Calculations on zinc blende Zn0.67Mg0.33O with S on 2.08% of the anion sites (stress-free, one quasi-random Zn32Mg16O47S cell) with r²SCAN+rVV10 yield an effective coordination number of S of 4.0 and an average bond length of S of 2.249 angstrom.